Computed values

With r²SCAN, we obtain for the (001) surface of GeSiO4 (C2) (19.0 Å film) an IP of 8.42 eV. With PBE0@PBE, we obtain for a sheet of 2H-SnS2 (P-3m1) (3 layers) a computed energy band gap of 2.96 eV. When SnS2 (P-3m1) is measured, the band gap is 2.27 eV (monolayer). Calculations on LiBC5 (Amm2) with SCAN yield a mean density of states in a window of roughly ±0.2 eV centred on EF of 0.021 states/eV per atom. Calculations on Au3Cd2 (C2/m) with PW91 yield a mean atomic volume of 19.0 Å^3/atom. Calculations on the (010) surface of B2NAs (Cm) (4.2 Å film) with GGA-PBE yield an E_surf of 0.38 J/m2. Calculations on the (10-10) hcp technetium surface (P6_3/mmc) (9.4 Å thick film) with r²SCAN (remark: doubtful: it includes the strain energy of another functional's geometry) yield an E_surf of 2.66 J/m2. Calculations on Ti2MnB6 (R-3m) with MACE-MPA-0 (machine-learned potential) yield a formation enthalpy of -0.80 eV/atom. Calculations on a neutral O vacancy (next to 1 Ti) in BaSrTiSnO6 (Pmm2) (30-atom cell, from the pure elements) with r²SCAN (remark: doubtful: it includes the strain energy of another functional's geometry) yield a defect formation energy of 6.28 eV.